Calculated properties

Crystal, Symmetry, Functional, Remark, Calculated VBM–CBM gap [eV]
Na2PbRh2O6, "C2/m, no. 12", hybrid DFT (HSE06), -, 2.3
HfVCu2Ge4, "P4mm, no. 99", DFT (r2SCAN), -, 0.0
ErAgUS4, "Imma, no. 74", r2SCAN+rVV10, 4f levels left out, 0.0
Rb6IBr2Cl3, C2/m, hybrid DFT (HSE06), -, 5.0
Ac2Be2SiO7, P-421m, hybrid DFT (HSE06), -, 5.8
YbClF, "P4/nmm, no. 129", hybrid DFT (HSE06), -, 3.2
Cr2GeVTe6, "R3, no. 146", hybrid DFT (HSE06), -, 0.0
Pt9InSb2, "P4/mmm, no. 123", DFT (r2SCAN), -, 0.0